First-principles data

When a barium dopant on a hafnium site (Ba_Hf) in monoclinic hafnium oxide is calculated with r²SCAN (remark: the host may rearrange around Ba_Hf(0)), the metastable (0/-) acceptor level above the valence band is 0.71 eV.